formula	space group	theory	d_max from Nb to its first coordination shell [Å]
TaNb₄Mo intermetallic	No. 65	r2SCAN	3.326